Calculations on Mn substituting for Pb in PbSe2 (I4/mcm) (1 in every 8 substituted) with r2SCAN yield a total spin moment per cell of 5.001 Bohr magnetons and a largest single-site spin moment (m_max) of 4.465 Bohr magnetons. With PBEsol, we obtain for N substituting for O (next to 4 Zn) in Zn7MgO8 (I-42m) (1 in every 16 substituted) (remark: doubtful) a total spin moment per cell of 0.333 Bohr magnetons and a largest single-site spin moment (m_max) of 0.137 Bohr magnetons. Calculations on Mg substituting for Li in LiO (C2/m) (12.5% Mg) with PBEsol yield a total spin moment per cell of 1 Bohr magnetons and a largest single-site spin moment (m_max) of 0.426 Bohr magnetons. Calculations on a neutral Al-on-Sb antisite defect (site 1 of 3) in Al5InAs3Sb3 (P3m1) (36 atoms per supercell) with r2SCAN (remark: doubtful: the moment doesn't fit the electron count, so bands are partly filled on this k-mesh) yield a total spin moment per cell of 0.668 Bohr magnetons and a largest single-site spin moment (m_max) of 0.059 Bohr magnetons.